Ba2Ga7Pd (P4mm, no. 99), (001) surface plane / DFT-r2SCAN / surface energy 0.91 J m⁻²
Ag2SiTe4Zn (I-42m, no. 121) / r2SCAN+rVV10 / κ_lat along the a axis at 300 K from the phonon Boltzmann equation in r2SCAN 1.37 W/m·K / lattice thermal conductivity along the b axis at 300 K (BTE, r2SCAN) 1.37 W/m·K / κL along c at 300 K (r2SCAN-BTE) 0.91 W/m·K / phonon mean free path at 50% cumulative lattice thermal conductivity at 300 K (BTE, r2SCAN) 13.8 nm / isotope-pure κph at T = 300 K, averaged over directions (BTE, r2SCAN) 1.24 W/m·K / τ_4ph⁻¹/τ_tot⁻¹ for heat-carrying modes (r2SCAN-BTE, T = 300 K) 23.0 %
O15Pb5Ti2Zr3 (Cm, no. 8) / DFT-r2SCAN / computed bandgap energy 3.15 eV
Ga3La5Pd2 (Cmcm, no. 63) / DFT-r2SCAN / total magnetic moment per atom 0.00 μ_B/atom
SbTeY2 (R-3m, no. 166) / DFT-r2SCAN / B0 63 GPa
Ca2Na2O13Si5 (P-1, no. 2) / DFT-r2SCAN / LTC in the direction of easiest heat flow at 300 K from the phonon Boltzmann equation at the r2SCAN level 2.04 W/m·K
HfO5SiSr (C2/c, no. 15) / r2SCAN+rVV10 / shear modulus of elasticity 49 GPa / elastic modulus (E) 130 GPa
SbSc4Te3 (P63/mmc, no. 194) / r2SCAN, for the best-conducting or the mean polarisation (remark: above a zero of ε1 at 1.40 eV that is too damped to count) / energy ħω_pl of the lowest plasma resonance (highest-conductivity or mean polarisation) 16.50 eV